magnesium cadmium zinc oxide (MgCdZn2O4) (space group Pmm2, no. 25) was studied in PET-OMAD-S+D3(BJ) (machine-learned potential), where its minimum optical phonon frequency ω_min at the Γ point (imaginary modes negative) equals 68.16 cm-1, its average κL at 300 K equals 12.97 W m⁻¹ K⁻¹ and its isotopically pure lattice thermal conductivity κ_pure at 300 K, averaged over x, y and z equals 13.59 W m⁻¹ K⁻¹.

Within HSE, NiAs-type TiAs (under +1.5% shear between [11-20] and [1-100]) is found to have a theoretical E_gap of 0.00 eV.

zirconium sulfide (ZrS2) (space group R-3m, no. 166) (biaxially strained by -3% in the (0001) plane) was studied in MACE-MPA-0+D3(BJ) (machine-learned potential), where its E_strain equals 23.02 meV atom⁻¹ and its average in-plane stress (tensile positive) equals -5.664 GPa.

Within HSE, Hf3VN4 (space group P-6m2) is found to have a theoretical E_gap of 0.00 eV.

Within SevenNet-0 (machine-learned potential), Rb2K2SeSO6 (space group P3m1, no. 156) is found to have a bulk modulus B of 22 GPa.

Al2PN (space group P4/mmm, no. 123) was studied in PET-OMAD-S (machine-learned potential), where its mean atomic volume equals 12.5 Å³ per atom.

Within HSE, CaBaC4N4S4 (space group C2, no. 5) is found to have a volumetric mass density of 2.394 g/cm^3, an average nearest-neighbor distance of 1.517 Å, an a of 10.58 Å, a unit-cell parameter b of 6.487 Å, a unit cell dimension c of 8.286 Å and a cell angle beta (conventional cell) of 91.45 degrees.

cadmium tantalum nitride (CdTaN2) (space group I41/amd, no. 141) was studied in PET-MAD-S 1.6 (machine-learned potential) (remark: without LO-TO splitting), where its top zone-centre optical mode equals 575 cm-1.

copper cadmium titanium sulfide (Cu2CdTiS4) (space group I-42m, no. 121) was studied in HSE, where its theoretical E_gap equals 1.77 eV.

Within AM05, La2InGe (space group Amm2) is found to have an electronic density of states near the Fermi level (within about 0.2 eV) of 1.023 states/eV per atom and a Fermi-surface average of vF of 2.259 10⁵ m/s.

Within evGW0@r2SCAN, InSrS2Cl (space group C2/m, no. 12) is found to have a theoretical minimum vertical band gap of 3.618 eV.

Within HSE, La2O2Se (space group I4/mmm, no. 139) (biaxially strained by -0.5% in the (001) plane) is found to have a theoretical minimum vertical band gap of 3.604 eV.